Simulation summary

r²SCAN run on tetragonal SnMnTl2Te4 [I-42m], +2% biaxial strain in (001), no Poisson relaxation finished: mean NN distance = 2.982 Å, shortest Mn–X distance (X in the first shell) = 2.790 Å, longest Mn–X distance (X = first-shell neighbor) = 2.790 Å
GGA-PBEsol run on rhombohedral Ni2Fe2Mn3 [R3m] finished: ΔEf = 0.0 eV/atom
r²SCAN run on tetragonal SnFe4Ti3 [P4/mmm] finished: R at 589 nm = 56.12 %, real refractive index (193 nm) = 1.236
HSE run on rhombohedral MoLi3O3Br3 [R3] finished: calculated direct gap Eg,dir = 3.245 eV
MS2 run on orthorhombic ordered Ga0.75Al0.25P0.5As0.5 [Fmm2] finished: cell volume per atom = 22 Å³ per atom
GGA-PBEsol run on tetragonal Co4NbHf5 [P4/mmm] finished: ΔEf = -0.3 eV/atom
HSE06@PBE run on ordered CdS0.5Se0.5, ultrathin sheet finished: calculated energy gap = 0.9 eV
BLYP run on tetragonal BiRu2BaP [I4mm] (remark: doubtful: it includes the strain energy of another functional's geometry) finished: ΔEf = -0.5 eV/atom
r²SCAN run on tetragonal Cu5Pt3 [P4mm], with the lattice vectors of Ni3Cu5 finished: density of states N(E) averaged over approximately EF ± 0.2 eV = 0.419 states/eV per atom
GGA-PBEsol run on Fe3Pt4Al [Pmmm] finished: Voigt–Reuss–Hill shear modulus = 97.63 GPa, Young's modulus E in the Hill approximation = 255.6 GPa, ν (Hill average) = 0.309, vL (polycrystal) = 4.877 km s⁻¹, vt (polycrystal) = 2.563 km s⁻¹, elastic Debye temperature θD = 357.4 K
AM05 run on tetragonal ordered Cd0.5Mg0.5S0.5Te0.5 [I-4m2] finished: ΔEf = -0.7 eV/atom
PET-OMat-S (machine-learned potential) run on trigonal Fe5Si [P-3m1], -1% (0001) biaxial strain finished: E(ε) − E(0) = 2.854 meV per atom, direction-averaged in-plane stress σip (positive for tension) = -4.178 GPa
MACE-MPA-0 (machine-learned potential) run on monoclinic ordered In0.2Ga0.8As [Cm] finished: elastic Debye temperature θD = 265.4 K
r²SCAN run on tetragonal AuPdSb4 [P4/mmm] finished: elastic stiffness c33 = 117.3 GPa, elastic stiffness c44 = 5.92 GPa, ν (Hill average) = 0.444, vL (polycrystal) = 3.387 km s⁻¹, vt (polycrystal) = 1.080 km s⁻¹, elastic Debye temperature θD = 124.8 K
PET-OMat-S+D3(BJ) (machine-learned potential) run on rhombohedral Sc2S2Se [R-3m] finished: elastic stiffness c44 = 13.11 GPa, ν (Hill average) = 0.258
r²SCAN run on hexagonal BiIn2Ni3 [P6/mmm], +2.25% (0001) biaxial strain finished: perpendicular strain ε⊥ along the (0001) normal = -1.600 %